DFT results

Ge<sub>2</sub>Sc [Cmcm] / DFT-r2SCAN (remark: not checked against measurements) / areal ballistic conductance for transport normal to the (111) plane: 0.625 ×10¹⁵ S/m² / orientation-averaged ballistic conductance per unit area: 0.584 ×10¹⁵ S/m²
FeB-type HfSi [Pnma], (010)-oriented single crystal, current direction [001], completely diffuse boundary scattering at the surfaces / r2SCAN + a Boltzmann size-effect model (remark: not checked against measurements; its bulk resistivity comes from a calculation that missed its lab check) / 295 K resistivity of a square nanowire, 5 nm × 5 nm cross-section: 78.9 uOhm cm / 295 K resistivity of a square nanowire, 10 nm × 10 nm cross-section: 48.8 uOhm cm / 295 K resistivity of a square nanowire, 20 nm × 20 nm cross-section: 33.3 uOhm cm
gas-phase reaction between SiH<sub>2</sub>Cl<sub>2</sub> and atomic H yielding SiHCl<sub>2</sub> and H<sub>2</sub> by abstraction / PW6B95-D3(BJ)//ωB97X-D3(BJ) / ΔH of reaction at 298 K: -55.7 kJ mol⁻¹
wurtzite AlN alloyed with Lu at 16.7% of the cation sites, (0001) film, -3% biaxial strain, one Al<sub>40</sub>Lu<sub>8</sub>N<sub>48</sub> SQS / r2SCAN+rVV10 / mean in-plane Born effective charge of Al (plane normal to c): 2.57 e / mean Z*<sub>zz</sub> of Al (z ∥ c): 2.69 e / mean in-plane Born effective charge of Lu (plane normal to c): 2.91 e / mean Z*<sub>zz</sub> of Lu (z ∥ c): 3.06 e / mean in-plane Born effective charge of N (plane normal to c): -2.63 e / mean Z*<sub>zz</sub> of N (z ∥ c): -2.75 e
bixbyite In<sub>2</sub>O<sub>3</sub>, Mo dopant on an In site, In(C2) site, q = +3, without phonon-carrier scattering, n<sub>def</sub> = 1e20 cm⁻³ / PBEsol (partly with r2SCAN force constants) + T-matrix and Boltzmann transport (remark: the same calculation in r2SCAN missed its lab check on dopants that give free carriers; the defect's scattering is probably a little low) / ⟨τ<sub>ph</sub>-def⁻¹⟩ at 0.5 THz: 0.098 ns⁻¹ / ⟨τ<sub>ph</sub>-def⁻¹⟩ at 1 THz: 1.4 ns⁻¹ / ⟨τ<sub>ph</sub>-def⁻¹⟩ at 1.5 THz: 7.0 ns⁻¹ / ⟨τ<sub>ph</sub>-def⁻¹⟩ at 2 THz: 27 ns⁻¹ / ⟨τ<sub>ph</sub>-def⁻¹⟩ at 3 THz: 120 ns⁻¹ / ⟨τ<sub>ph</sub>-def⁻¹⟩ at 4 THz: 120 ns⁻¹
diamond-cubic Ge, substitutional Si dopant, N<sub>defect</sub> = 1E+20 cm-3, zero defect charge / HSE06 (partly with r2SCAN force constants) + T-matrix and Boltzmann transport (remark: the same calculation in r2SCAN missed its lab check) / ⟨τ<sub>ph</sub>-def⁻¹⟩ at 0.5 THz (IFC perturbation only): 0.00018 ns⁻¹ / ⟨τ<sub>ph</sub>-def⁻¹⟩ at 1 THz (IFC perturbation only): 0.0034 ns⁻¹ / ⟨τ<sub>ph</sub>-def⁻¹⟩ at 1.5 THz (IFC perturbation only): 0.026 ns⁻¹ / ⟨τ<sub>ph</sub>-def⁻¹⟩ at 2 THz (IFC perturbation only): 0.44 ns⁻¹ / ⟨τ<sub>ph</sub>-def⁻¹⟩ at 3 THz (IFC perturbation only): 2.5 ns⁻¹ / ⟨τ<sub>ph</sub>-def⁻¹⟩ at 4 THz (IFC perturbation only): 2.2 ns⁻¹
clean (110) surface of InP, reaction Ga(C2H5)3(g) → Ga(C2H5)2* + C2H5* (dissociative adsorption; Ga(C2H5)2 goes to the P atom and C2H5 to the In atom) at two top atoms that surface each other across a trough (bare In and bare P), surface supercell of 1.47 nm² / r2SCAN+rVV10 / q<sub>B</sub>(reacting In, TS): 0.99 e / q<sub>B</sub>(reacting P, TS): -0.97 e / q<sub>B</sub>(reacting Ga, TS): 1.22 e / q<sub>B</sub>(reacting C, TS): -0.50 e
the gas-phase reaction HfCp2I2 → HfCp2I + I / a collision-limit estimate on r2SCAN-D4//PBE0-D3(BJ) (remark: not checked against measurements) / upper limit of log10 k∞ (k∞ in s⁻¹) at 200 °C: -15.4 / upper limit of log10 k∞ (k∞ in s⁻¹) at 300 °C: -9.8 / upper limit of log10 k∞ (k∞ in s⁻¹) at 400 °C: -5.8
Si in place of one Ti atom 4.6 Å below the Si/Ti-terminated C54-TiSi2(131) surface, a < b < c setting / r2SCAN+rVV10 on rescaled rev-vdW-DF2 geometries (remark: the same calculation in rev-vdW-DF2 missed its lab check on pure metals) / E<sub>sub</sub> (Si replacing Ti, solid Si and Ti as references): 4.20 eV
polar dissociation of an isolated SiCl<sub>2</sub>(AsH<sub>3</sub>) molecule to SiCl(AsH<sub>3</sub>)⁺ and Cl⁻ by electron impact / B2GP-PLYP-D3(BJ)//ωB97X-D3(BJ) (remark: not checked against measurements) / thermochemical threshold at 0 K: 7.18 eV
Ge (Fd-3m) with B on 1.85% of the Ge sites (8.1×10²⁰ cm⁻³), periodic array of neutral dopants, at the undoped r2SCAN lattice, no spin-orbit coupling, conduction band edge taken at L / HSE06 on r2SCAN geometries (remark: not checked against measurements) / CBM-referenced Gamma-valley energy of the dopant-free host: -0.035 eV / dopant-induced change in the offset of the zone-center conduction valley from the band edge: -0.006 eV / undoped-host conduction valley offset from the CBM at 0.81 along Γ→X: 0.318 eV / shift in CB valley position relative to E<sub>C</sub> after doping, at 0.81 of the distance from the zone center to X: 0.007 eV
KPb<sub>2</sub> [P6<sub>3</sub>/mmc], cell and coordinates from the r²SCAN meta-GGA / DFT-r2SCAN / Fermi velocity averaged over the Fermi surface: 8.37 ×10⁵ m/s
a-InGaZnO<sub>4</sub>, O atom (bonded to 1 In, 1 Ga and 1 Zn; 3.65 Å from the defect) at interstitial H (charge -1; as H on metal; nearest metals Ga at 1.7 Å, Zn at 1.7 Å, Zn at 2.8 Å, Ga at 3.1 Å and Zn at 3.2 Å) / HSE06 on r2SCAN geometries (remark: such values missed their lab check; a learned potential made the glass; usually not the lowest form at this charge; the sign means little, as η is near 1) / oxygen-17 quadrupolar coupling C_Q: -4.89 MHz
Mn substituting for Al at the Σ3 (112)[1-10] symmetric tilt grain boundary in L12 Al3Sc, substituting on the most compressed Al site, one solute atom per 1.64 nm² / DFT-r2SCAN (remark: not checked against measurements) / impurity segregation energy with respect to a substitutional lattice site in bulk Al<sub>3</sub>Sc (negative if bound): -0.11 eV
zinc blende AlN with Ge on 12.5% of the cation sites and compensating vacancies on 4.17% of the cation sites, stress-free, one quasi-random Al40Ge6N48 cell / r2SCAN+rVV10 / effective number of nearest neighbors of Al: 3.9 / average length of bonds to Al: 1.886 Å / effective number of nearest neighbors of Ge: 3.9 / average length of bonds to Ge: 1.864 Å / effective number of nearest neighbors of N: 3.8 / average length of bonds to N: 1.884 Å
organosilicate glass (SiCOH) with CH3/Si = 2/3 (Si<sub>27</sub>C<sub>18</sub>O<sub>45</sub>H<sub>54</sub> model), reaction Si-CH3 + CH3OH → Si-OCH3 + CH4 of one molecule with one Si-CH3 bond, single typical site: bond length 1.85 Å, Si under attack with 3 O and 1 C neighbors, departing C with 3 H and 1 Si neighbors and angles to the bond of 111°, 111° and 111° / r2SCAN+rVV10 (remark: this method missed its lab check on reaction energies; the glass is a bond-switching model) / final-state energy relative to the free reactant molecule and pristine glass (by-product in the gas phase, negative if exoergic): -1.27 eV
O vacancy with added N near the amorphous Al<sub>2</sub>O<sub>3</sub>/amorphous InGaZnO<sub>4</sub> interface, 1.2 Å into the a-Al<sub>2</sub>O<sub>3</sub> from interface 1 / DFT-r2SCAN (remark: one site in one model; includes a wider rearrangement of the stack; a lower structure may be missing; an unsure charge correction; not checked against measurements) / dissociation energy for release of a free N atom, E<sub>F</sub> = E<sub>VBM</sub> of a-InGaZnO<sub>4</sub>: 2.33 eV
gaseous AlCl2(SMe), name: dichloro(methanethiolato)aluminium / CCSD(T)//ωB97X-D3(BJ) (remark: not checked against measurements) / vertical ionization potential: 9.84 eV / adiabatic ionization potential: 9.39 eV / EA_ad: 1.06 eV / VDE of the anion: 2.23 eV
r-TiO<sub>2</sub> (rutile phase), SG P42/mnm, σ<sub>ij</sub> = 0 / r2SCAN+rVV10 (remark: not checked against measurements) / O character of the VBM: 0.97 / Ti character of the CBM: 0.96
single Ca impurity atom in fluorosilicate glass (FSG) (SiOF) with 7% F, charge state +1, E<sub>F</sub> at midgap, averaged over the lowest-energy site of each cell / DFT-r2SCAN (remark: not checked against measurements; the glass is a bond-switching model; charge or spin leaves the guest in some cells) / solution energy with respect to elemental bulk Ca: -0.74 eV / formation energy with μ_Ca set to the energy of an isolated Ca atom: -2.84 eV
gaseous SiH3(nPr), name: propylsilane / r2SCAN-D4//ωB97X-D3(BJ) (remark: not checked against measurements) / vertical ionization potential: 10.31 eV / adiabatic ionization potential: 9.39 eV
inward diffusion of B at the ferromagnetic Co(0001) surface, starting at the energetically preferred surface site and ending at the preferred site in the first 2.15 Å below the surface, 2.1 B atoms/nm² / RPBE + harmonic transition-state theory on rescaled rev-vdW-DF2 geometries and vibrations (remark: not checked against measurements) / log₁₀[k(200 °C)/s⁻¹]: -0.9 / log₁₀[k(300 °C)/s⁻¹]: 1.5 / log₁₀[k(400 °C)/s⁻¹]: 3.1
amorphous In-Ga-Zn oxide (In:Ga:Zn = 2:1:2), Zn atom (bonded to 5 O; to 4 O without the defect; 3.04 Å from the defect) at interstitial H (charge -1; as a hydroxyl; nearest metals Ga at 2.5 Å, Ga at 2.6 Å, Zn at 2.7 Å, Zn at 2.7 Å and Zn at 3.0 Å) / DFT-r2SCAN (remark: not checked against measurements; a learned potential made the glass; it may ionize in a larger cell; metals trap two of the electrons, and in HSE06 such forms are almost never as stable as charge +1; includes a lasting rearrangement of the glass; without the cell's charged background, about 0.2 eV higher per unit of positive charge; with the core hole its sign may differ) / initial-state chemical shift of the Zn 1s binding energy from its mean in the defect-free film: -0.31 eV / initial-state Zn 1s core-level shift (CLS) from the same atom's binding energy in the pristine structure: -0.32 eV
SiO<sub>2</sub> on (001) silicon (model 2), O atom (bonded to 2 Si at 1.61 to 1.66 Å with an angle of 148°; 3.4 Å from the defect's centre; 1.3 Å into the amorphous SiO2 from the interface) at a Si dangling bond (backed by three Si, a model of the Pb1 centre) (charge -1; 0.9 Å into the Si from the interface) in a stack / HSE06 ΔSCF (remark: atoms' shifts narrowly missed their lab check; one small model of the interface) / XPS binding-energy shift of O 1s from the same atom's defect-free value: -0.75 eV
fcc Cu(111) / 11 atomic planes of Ta-terminated WC-type TaN(0001) / fcc Cu(111) junction, bottom-to-top order, 4:3:4 commensurate interface supercell (surface cells per layer), max. strain 0.4%, layer-to-layer twist of close-packed rows 30°, then 30°, top and bottom electrodes aligned / DFT-r2SCAN (remark: an idealized interface) / spacing between the terminal TaN plane and the first plane of the upper Cu: 2.30 Å / minimum N–Cu separation across the TaN/upper Cu interface: 3.83 Å / minimum Ta–Cu separation across the TaN/upper Cu interface: 2.54 Å
AsB [F-43m], under uniaxial tension along [110], all other stress components relaxed / DFT-r2SCAN / volume change at 15% tensile strain: 10.6 % / volume change at 17.5% tensile strain: 12.2 % / volume change at 20% tensile strain: 13.5 % / volume change at 22.5% tensile strain: 14.9 % / volume change at 25% tensile strain: 16.0 % / volume change at 27.5% tensile strain: 16.9 %
C11b-WSi<sub>2</sub> (312) twin / DFT-r2SCAN / minimum Si-Si distance: 2.44 Å / smallest distance between an silicon atom and any tungsten atom: 2.43 Å / minimum W-W distance: 3.11 Å
bare C54-TiSi2(001) versus amorphous SiO2 with 4.1 OH per nm², initial uptake of HfCl4 after the inhibitor acetylacetone (enol) (100 Pa; a layer with a one-molecule gap in each cell wherever it stays), precursor at 10 Pa / transition-state theory on rev-vdW-DF2//r2SCAN+rVV10 (no better than guessing on published processes) (remark: this method missed its lab check on sticking probabilities; first steps on ideal surfaces, not a film's selectivity; one patch of a glass that a learned potential made; the slab has a lower form; this approach missed its lab check on selectivity; uptake on TiSi2(001) may be too high) / lg of the uptake rate on TiSi<sub>2</sub>(001) relative to that on SiO<sub>2</sub>, at 150 °C: 0.1 / lg of the uptake rate on TiSi<sub>2</sub>(001) relative to that on SiO<sub>2</sub>, at 250 °C: 0.4 / lg of the uptake rate on TiSi<sub>2</sub>(001) relative to that on SiO<sub>2</sub>, at 350 °C: 1.0
bare (111) face of copper, bis(ethylcyclopentadienyl)ruthenium adsorbed on a full inhibitor layer of CF3COOH (bound by CF3COOH → C2O2F3* + ½ H2; 6.1 per nm²), supercell area of 1.48 nm² / r2SCAN+rVV10 (remark: not checked against measurements; the adsorbed precursor is ionized, so this holds only at about one per cell) / molecular adsorption energy (negative if bound): -0.92 eV
Cu native-oxide surrogate, Cu<sub>2</sub>O(100) with 5.6 bridging OH per square nanometer, reaction C5H7O2* + H* → Hacac at a full inhibitor layer of acetylacetone (enol) (bound by Hacac + OH* → C5H7O2* + H2O; 2.8 per nm²), supercell area of 1.43 nm² / HSE06-D3(BJ)//r2SCAN+rVV10 (remark: r2SCAN+rVV10 missed its lab check on layers' densities and losses; its electronic state is in doubt) / reaction energy to the separated products: 3.79 eV / desorption energy of the gaseous by-product: 1.57 eV
the gas-phase dissociation Cu(OH)⁺ → Cu⁺ + OH / ωB97M-V//ωB97X-D3(BJ) (remark: not checked against measurements) / fragmentation energy at 0 K: 1.63 eV
the reaction AlH(CH3)2I* + TiI3* → Ti(CH3)I3* + AlH(CH3)I* on Al-terminated γ-TiAl(110) / harmonic transition-state theory on RPBE//rev-vdW-DF2 (remark: may include the slab's own magnetism; only an estimate, as no saddle converged) / log10 of the backward rate constant in site⁻¹ s⁻¹ at 300 °C and unit coverages: 7.0